DFT results

[DFT (PBEsol)] Ni4Sc3Ge4 (Immm), germanium-site arsenic (AsGe) (9-fold site), on 1 of 12 sublattice sites: substitution energy = -0.7 eV
[optB88-vdW] Sn2Ru (I4/mcm), tin-site tungsten (WSn), on 1 of 16 sublattice sites (remark: doubtful: it includes the strain energy of another functional's geometry): substitution energy = 1.6 eV
[r2SCAN meta-GGA] V2Mn3Ru3 (R3m), Co substituting for Ru (site 2 of 3), 1 in 12 (remark: doubtful): substitution energy = 0.2 eV
[DFT (PBEsol)] FeZr6As2 (P31m), arsenic-site gallium (GaAs), on 1 of 6 sublattice sites: substitution energy = 1.6 eV
[DFT (PBEsol)] Sc3Zn2In (P4/mmm), Ti substituting for Sc (8-fold site), 1 in 12: substitution energy = 0.5 eV
[DFT (PBEsol)] Cu2TbLiP2 (C2/m), lithium-site cadmium (CdLi), on 1 of 4 sublattice sites: substitution energy = 2.2 eV
[DFT (PBEsol)] B2 ruthenium monosilicide, ruthenium-site manganese (MnRu), on 1 of 16 sublattice sites: substitution energy = 0.4 eV
[r2SCAN+D3(BJ)] TiZrSeTe3 (Pm), titanium-site indium (InTi), on 1 of 4 sublattice sites: substitution energy = 2.2 eV